[PET-OMat-S (machine-learned potential)] GaAl3BAs5 (space group R3m, #160): formation energy from the elements = -0.2 eV atom⁻¹
[LDA] Hf2TaNbSiGe (space group C2/c, #15) (remark: doubtful: it includes the strain energy of another functional's geometry): formation energy from the elements = -0.7 eV atom⁻¹
[PBEsol] TiHfAu (space group P4/nmm): formation energy from the elements = -0.3 eV atom⁻¹
[WC] ordered Sn0.125Ge0.875 (space group I-42m, #121): formation energy from the elements = 0.0 eV atom⁻¹